First-principles data

InAl3P4 in P-43m was studied in DFT-r2SCAN, where its compression modulus equals 84 GPa. Within DFT-HSE06, Bi2TeS2 in R3m is found to have a calculated smallest direct gap of 0.96 eV.